Calculated properties

Task: estimate the r2SCAN+rVV10 result for Ti2S3 (titanium(III) sulfide) (space group P6_3/mmc, hexagonal).
Answer: energy barrier for interlayer sliding 2.81 meV/Å² and interlayer slip barrier (harder-to-shear interface if there are two) 2.81 meV/Å²

Q: What does r2SCAN give for Sc2Hf3Ir3Cu2Sn2Sb3 (space group P3m1, trigonal)?
A: The bulk elastic modulus is 128 GPa.

Q: What does HSE06 give for MgBe2S3 (space group Cc, monoclinic)?
A: The theoretical lowest direct bandgap is 4.38 eV.

Q: What does r2SCAN give for MgSc4HfN6 (space group C2/m, monoclinic)?
A: The ρ_calc is 5.71 g/cc, the energy relative to competing phases is 1 meV per atom and the cohesive energy of the solid is 6.43 eV per atom.